Computed values

Q: What does DFT-LDA give for TiSnPtS4Se2 [Cm] (remark: doubtful: it includes the strain energy of another functional's geometry)?
A: The energy of mixing from Sn2PtS4Se2 and Ti2PtS4Se2 in the Cm structure is 14.49 meV/atom.